r²SCAN+rVV10 run on LaPuO2Br2 [P4mm, No. 99] finished: number of 5f electrons per plutonium atom in filled states = 5.2, occupied Pu 5f band center relative to the valence band maximum = -1.04 eV, number of 2p electrons per oxygen atom in filled states = 4.7, occupied O 2p band center relative to the valence band maximum = -4.48 eV, number of 4p electrons per bromine atom in filled states = 5.3, occupied Br 4p band center relative to the valence band maximum = -4.32 eV
DFT-r2SCAN run on LaIrCd [Cmcm, No. 63] finished: number of 5d electrons per lanthanum atom in filled states = 2.3, centroid of the occupied La 5d PDOS (EF = 0) = -2.65 eV, number of 4f electrons per lanthanum atom in filled states = 0.2, centroid of the occupied La 4f PDOS (EF = 0) = -1.79 eV, number of 5d electrons per iridium atom in filled states = 8.1, centroid of the occupied Ir 5d PDOS (EF = 0) = -2.45 eV
DFT-r2SCAN run on ScRuPdSn [F-43m, No. 216] finished: number of 5s electrons per tin atom in filled states = 1.3, centroid of the occupied Sn 5s PDOS (EF = 0) = -8.68 eV, number of 5p electrons per tin atom in filled states = 2.8, centroid of the occupied Sn 5p PDOS (EF = 0) = -4.00 eV
r²SCAN+U run on CrTi2O5 [P-1, No. 2] finished: number of 3d electrons per chromium atom in filled states = 4.1, occupied Cr 3d band center relative to the valence band maximum = -3.91 eV, number of 3d electrons per titanium atom in filled states = 2.0, occupied Ti 3d band center relative to the valence band maximum = -4.68 eV, number of 2p electrons per oxygen atom in filled states = 5.0, occupied O 2p band center relative to the valence band maximum = -5.18 eV
DFT-r2SCAN run on ZrCuAl2 [R-3m, No. 166] finished: number of 4d electrons per zirconium atom in filled states = 3.2, centroid of the occupied Zr 4d PDOS (EF = 0) = -1.72 eV, number of 3d electrons per copper atom in filled states = 9.7, centroid of the occupied Cu 3d PDOS (EF = 0) = -3.84 eV, number of 3p electrons per aluminum atom in filled states = 2.5, centroid of the occupied Al 3p PDOS (EF = 0) = -3.50 eV
DFT-r2SCAN run on Ni9Zn2Ge [P4/mmm, No. 123] finished: number of 3d electrons per nickel atom in filled states = 8.9, centroid of the occupied Ni 3d PDOS (EF = 0) = -1.94 eV, number of 3d electrons per zinc atom in filled states = 10, centroid of the occupied Zn 3d PDOS (EF = 0) = -7.24 eV, number of 4s electrons per germanium atom in filled states = 1.5, centroid of the occupied Ge 4s PDOS (EF = 0) = -9.79 eV
DFT-r2SCAN run on Pd2Pt3Al3 [Immm, No. 71] finished: number of 4d electrons per palladium atom in filled states = 9.3, centroid of the occupied Pd 4d PDOS (EF = 0) = -2.99 eV, number of 5d electrons per platinum atom in filled states = 9.1, centroid of the occupied Pt 5d PDOS (EF = 0) = -3.91 eV, number of 3p electrons per aluminum atom in filled states = 2.1, centroid of the occupied Al 3p PDOS (EF = 0) = -4.74 eV
DFT-r2SCAN run on MoNiGa [Imma, No. 74] finished: number of 4p electrons per gallium atom in filled states = 2.4, centroid of the occupied Ga 4p PDOS (EF = 0) = -4.28 eV
r²SCAN+rVV10 run on CaGe3Se4 [Pm, No. 6] finished: number of 4s electrons per germanium atom in filled states = 1.9, occupied Ge 4s band center relative to the valence band maximum = -7.30 eV, number of 4p electrons per germanium atom in filled states = 2.0, number of 4p electrons per selenium atom in filled states = 4.6, occupied Se 4p band center relative to the valence band maximum = -3.34 eV
DFT-r2SCAN run on La2CuGa [P4/mmm, No. 123] finished: number of 4s electrons per gallium atom in filled states = 1.2, centroid of the occupied Ga 4s PDOS (EF = 0) = -5.92 eV, number of 4p electrons per gallium atom in filled states = 1.9, centroid of the occupied Ga 4p PDOS (EF = 0) = -1.43 eV
DFT-r2SCAN run on Ag8Ga2Al [C2/m, No. 12] finished: number of 3p electrons per aluminum atom in filled states = 2.6, centroid of the occupied Al 3p PDOS (EF = 0) = -3.55 eV
DFT-r2SCAN run on Ba2Gd2Si4O13 [C2/c, No. 15] finished: number of 3p electrons per silicon atom in filled states = 0.9, occupied Si 3p band center relative to the valence band maximum = -4.03 eV, number of 2p electrons per oxygen atom in filled states = 5.1, occupied O 2p band center relative to the valence band maximum = -2.29 eV
r²SCAN+rVV10 run on C12H12CoN10O2S2 [P2_1/c, No. 14] finished: number of 3d electrons per cobalt atom in filled states = 7.2, occupied Co 3d band center relative to the valence band maximum = -2.04 eV, number of 2p electrons per carbon atom in filled states = 2.3, occupied C 2p band center relative to the valence band maximum = -6.24 eV, number of 2p electrons per oxygen atom in filled states = 5.0, occupied O 2p band center relative to the valence band maximum = -5.85 eV
r²SCAN+rVV10 run on TlCeTe2 [R-3m, No. 166] finished: number of 6s electrons per thallium atom in filled states = 1.9, occupied Tl 6s band center relative to the valence band maximum = -4.94 eV, number of 6p electrons per thallium atom in filled states = 1.0, number of 5d electrons per cerium atom in filled states = 1.8, number of 4f electrons per cerium atom in filled states = 1.2, occupied Ce 4f band center relative to the valence band maximum = -0.14 eV
DFT-r2SCAN run on ScFe2NiC [P4/mmm] finished: number of 2p electrons per carbon atom in filled states = 3.6, centroid of the occupied C 2p PDOS (EF = 0) = -5.14 eV
DFT-r2SCAN run on GaGeF5 [Immm, No. 71] finished: number of 4p electrons per germanium atom in filled states = 0.7, occupied Ge 4p band center relative to the valence band maximum = -4.75 eV, number of 2p electrons per fluorine atom in filled states = 5.6, occupied F 2p band center relative to the valence band maximum = -3.78 eV
DFT-r2SCAN run on Zr2Ni2GaBi [I-42d, No. 122] finished: number of 4p electrons per gallium atom in filled states = 2.6, occupied Ga 4p band center relative to the valence band maximum = -1.81 eV, number of 6s electrons per bismuth atom in filled states = 1.6, occupied Bi 6s band center relative to the valence band maximum = -11.63 eV, number of 6p electrons per bismuth atom in filled states = 3.7, occupied Bi 6p band center relative to the valence band maximum = -3.31 eV
DFT-r2SCAN run on Sr3Cu3Si [C2/m, No. 12] finished: number of 3d electrons per copper atom in filled states = 9.8, centroid of the occupied Cu 3d PDOS (EF = 0) = -3.10 eV, number of 3p electrons per silicon atom in filled states = 3.9, centroid of the occupied Si 3p PDOS (EF = 0) = -2.57 eV
r²SCAN+rVV10 run on K4BiPu3Se8 [R-3m, No. 166] finished: number of 5f electrons per plutonium atom in filled states = 5.3, occupied Pu 5f band center relative to the valence band maximum = -0.59 eV, number of 4p electrons per selenium atom in filled states = 4.7, occupied Se 4p band center relative to the valence band maximum = -2.37 eV
r²SCAN+U run on Ba7Fe7F34 [C2/m, No. 12] finished: number of 5p electrons per barium atom in filled states = 6.0, occupied Ba 5p band center relative to the valence band maximum = -11.72 eV, number of 3d electrons per iron atom in filled states = 5.6, occupied Fe 3d band center relative to the valence band maximum = -7.04 eV, number of 2p electrons per fluorine atom in filled states = 5.7, occupied F 2p band center relative to the valence band maximum = -4.77 eV
DFT-r2SCAN run on Y10Ga3Si3 [P-62m, No. 189] finished: number of 4d electrons per yttrium atom in filled states = 1.9, centroid of the occupied Y 4d PDOS (EF = 0) = -1.58 eV, number of 4s electrons per gallium atom in filled states = 1.2, centroid of the occupied Ga 4s PDOS (EF = 0) = -5.94 eV, number of 4p electrons per gallium atom in filled states = 2.6, centroid of the occupied Ga 4p PDOS (EF = 0) = -1.25 eV
r²SCAN+rVV10 run on Cs3In2Br7 [I4/mmm, No. 139] finished: number of 5p electrons per cesium atom in filled states = 6.0, centroid of the occupied Cs 5p PDOS (EF = 0) = -9.16 eV, number of 5s electrons per indium atom in filled states = 1.4, centroid of the occupied In 5s PDOS (EF = 0) = -4.78 eV, number of 5p electrons per indium atom in filled states = 1.4, number of 4p electrons per bromine atom in filled states = 5.5
DFT-r2SCAN run on HfPdAgAl [F-43m, No. 216] finished: number of 5d electrons per hafnium atom in filled states = 3.1, centroid of the occupied Hf 5d PDOS (EF = 0) = -2.72 eV, number of 4d electrons per palladium atom in filled states = 9.2, centroid of the occupied Pd 4d PDOS (EF = 0) = -3.74 eV, number of 4d electrons per silver atom in filled states = 9.7, centroid of the occupied Ag 4d PDOS (EF = 0) = -5.90 eV
DFT-r2SCAN run on TiTa3Al2C2 [P3m1, No. 156] finished: number of 2p electrons per carbon atom in filled states = 3.3, centroid of the occupied C 2p PDOS (EF = 0) = -4.75 eV
r²SCAN+rVV10 run on CsTlCeCl6 [P-31c, No. 163] finished: number of 4f electrons per cerium atom in filled states = 1.0, occupied Ce 4f band center relative to the valence band maximum = -0.99 eV, number of 3p electrons per chlorine atom in filled states = 5.4, occupied Cl 3p band center relative to the valence band maximum = -1.34 eV
DFT-r2SCAN run on La2PdAl6Si4 [R-3m] finished: number of 5d electrons per lanthanum atom in filled states = 2.2, centroid of the occupied La 5d PDOS (EF = 0) = -2.74 eV, number of 4f electrons per lanthanum atom in filled states = 0.2, centroid of the occupied La 4f PDOS (EF = 0) = -1.94 eV, number of 4d electrons per palladium atom in filled states = 9.3, centroid of the occupied Pd 4d PDOS (EF = 0) = -4.62 eV
DFT-r2SCAN run on CePd3As2 [C2/m] finished: number of 4s electrons per arsenic atom in filled states = 1.6, centroid of the occupied As 4s PDOS (EF = 0) = -11.81 eV, number of 4p electrons per arsenic atom in filled states = 3.6, centroid of the occupied As 4p PDOS (EF = 0) = -4.03 eV
r²SCAN+rVV10 run on Ba2BiMnS5 [Cmc2_1, No. 36] finished: number of 5p electrons per barium atom in filled states = 6.0, occupied Ba 5p band center relative to the valence band maximum = -12.05 eV, number of 6s electrons per bismuth atom in filled states = 1.9, occupied Bi 6s band center relative to the valence band maximum = -9.89 eV, number of 6p electrons per bismuth atom in filled states = 2.2, number of 3d electrons per manganese atom in filled states = 5.4
r²SCAN+rVV10 run on PdC10N2H10Cl4 [C2/m, No. 12] finished: number of 2p electrons per nitrogen atom in filled states = 3.2, occupied N 2p band center relative to the valence band maximum = -7.39 eV, number of 1s electrons per hydrogen atom in filled states = 0.6, occupied H 1s band center relative to the valence band maximum = -7.02 eV, number of 4d electrons per palladium atom in filled states = 8.8, occupied Pd 4d band center relative to the valence band maximum = -1.35 eV
DFT-r2SCAN run on SrCa2Ag3 [P4/mmm, No. 123] finished: number of 4d electrons per silver atom in filled states = 9.9, centroid of the occupied Ag 4d PDOS (EF = 0) = -5.02 eV
DFT-r2SCAN run on BaSn2BrF5 [P4/nmm, No. 129] finished: number of 5p electrons per barium atom in filled states = 5.9, occupied Ba 5p band center relative to the valence band maximum = -11.71 eV, number of 5s electrons per tin atom in filled states = 1.8, occupied Sn 5s band center relative to the valence band maximum = -4.00 eV, number of 5p electrons per tin atom in filled states = 0.9, occupied Sn 5p band center relative to the valence band maximum = -4.08 eV
DFT-r2SCAN run on CaGaSn2 [P4/mmm] finished: number of 4s electrons per gallium atom in filled states = 1.6, centroid of the occupied Ga 4s PDOS (EF = 0) = -5.20 eV, number of 4p electrons per gallium atom in filled states = 2.0, centroid of the occupied Ga 4p PDOS (EF = 0) = -2.95 eV, number of 5s electrons per tin atom in filled states = 1.6, centroid of the occupied Sn 5s PDOS (EF = 0) = -6.96 eV